DFT results

Task: estimate the r²SCAN result for a Zn atom (bonded to 5 O; 3.80 Å from the defect) at an O vacancy holding one H (charge -1; as H on metal; the missing O was bonded to 2 Ga and 1 Zn; nearest metals Ga at 1.8 Å, Ga at 1.8 Å, Zn at 2.4 Å, Zn at 3.0 Å and Zn at 3.3 Å) in a-GaZnO (Ga:Zn = 1:1) (remark: not checked against measurements; a learned potential made the glass; metals trap two of the electrons; without the cell's charged background, about 0.2 eV higher per unit of positive charge; with the core hole its sign may differ).
Answer: Zn 1s BE shift (initial state only) vs. mean Zn BE of the defect-free film -0.48 eV and Zn 1s BE shift (initial state only, same atom, defective minus pristine) 0.05 eV

Q: What does r²SCAN give for a Zn atom (bonded to 4 O; 3.82 Å from the defect) at an O vacancy (charge 0; the missing O was bonded to 3 Ga and 1 Zn; nearest metals Ga at 1.6 Å, Ga at 1.7 Å, Ga at 2.1 Å, Zn at 2.4 Å and Ga at 3.1 Å) in a-GaZnO (Ga:Zn = 1:2) (remark: not checked against measurements; a learned potential made the glass; with the core hole its sign may differ)?
A: The Zn 1s BE shift (initial state only) vs. mean Zn BE of the defect-free film is 0.35 eV and the Zn 1s BE shift (initial state only, same atom, defective minus pristine) is 0.00 eV.

Task: estimate the r²SCAN result for a Zn atom (bonded to 4 O; to 5 O without the defect; 3.95 Å from the defect) at an O vacancy holding one H (charge +1; as H on metal; the missing O was bonded to 1 Ga and 3 Zn; nearest metals Zn at 1.8 Å, Zn at 2.0 Å, Zn at 2.3 Å, Ga at 2.9 Å and Zn at 3.4 Å) in amorphous multicomponent oxide with In, Ga and Zn cations in a mole ratio of 2:1:3 (remark: not checked against measurements; a learned potential made the glass; without the cell's charged background, about 0.2 eV higher per unit of positive charge; with the core hole its sign may differ).
Answer: Zn 1s BE shift (initial state only) vs. mean Zn BE of the defect-free film -0.09 eV and Zn 1s BE shift (initial state only, same atom, defective minus pristine) 0.14 eV

Q: What does r²SCAN give for a Zn atom (bonded to 4 O; 2.67 Å from the defect) at an O vacancy (charge +2; the missing O was bonded to 1 In, 1 Ga and 2 Zn; nearest metals Zn at 1.9 Å, Ga at 2.2 Å, In at 2.6 Å, Zn at 2.7 Å and Zn at 3.0 Å) in InGaZnO4 (amorphous, low density, 4.75 g/cm³) (remark: not checked against measurements; a learned potential made the glass; includes a lasting rearrangement of the glass; without the cell's charged background, about 0.2 eV higher per unit of positive charge; with the core hole its sign may differ)?
A: The Zn 1s BE shift (initial state only) vs. mean Zn BE of the defect-free film is 0.60 eV and the Zn 1s BE shift (initial state only, same atom, defective minus pristine) is 0.33 eV.

Task: estimate the r²SCAN result for a Zn atom (bonded to 5 O; to 4 O without the defect; 2.87 Å from the defect) at an O vacancy with one H 3.8 Å away (charge -1; as H on metal; the missing O was bonded to 1 Ga and 2 Zn; the metals nearest to the vacant site are In at 1.6 Å, In at 1.8 Å, Zn at 1.9 Å, Zn at 3.5 Å and In at 3.6 Å) in amorphous multicomponent oxide with In, Ga and Zn cations in a mole ratio of 5:1:3 (remark: not checked against measurements; a learned potential made the glass; it may ionize in a larger cell; metals trap two of the electrons, and in HSE06 such forms are almost never as stable as charge +1; without the cell's charged background, about 0.2 eV higher per unit of positive charge; with the core hole its sign may differ).
Answer: Zn 1s BE shift (initial state only) vs. mean Zn BE of the defect-free film -0.43 eV and Zn 1s BE shift (initial state only, same atom, defective minus pristine) -0.41 eV

Task: estimate the r²SCAN result for a Zn atom (bonded to 4 O; 3.77 Å from the defect) at an O vacancy holding two H (charge +2; as one H on metal and a hydroxyl; the missing O was bonded to 4 Zn; nearest metals Zn at 1.9 Å, Zn at 1.9 Å, Zn at 2.1 Å, Zn at 3.2 Å and Zn at 3.4 Å) in a-InZnO (In:Zn = 1:3) (remark: not checked against measurements; a learned potential made the glass; without the cell's charged background, about 0.2 eV higher per unit of positive charge; with the core hole its sign may differ).
Answer: Zn 1s BE shift (initial state only) vs. mean Zn BE of the defect-free film -0.18 eV and Zn 1s BE shift (initial state only, same atom, defective minus pristine) 0.07 eV